Simulation summary

PdNiTe₆ [R3̄] by r2SCAN+rVV10 -> width of hyperbolic range 0.00 eV, mean interband ε2 from 800 to 2500 nm 70
SrF4 [C2/m] by DFT (r2SCAN) -> volume 13.7 Å³ per atom
IrLaCaGe₂ [C2/m] by DFT (r2SCAN) -> calculated band gap 0.00 eV
Sn₄In₂Mg₃ [C2/m] by DFT (r2SCAN) -> field gradient Vzz (In) 4.57 ×10²¹ V/m², field gradient's asymmetry (In) 0.64, quadrupole coupling size (In) 85.3 MHz, highest NQR line (In) 13.7 MHz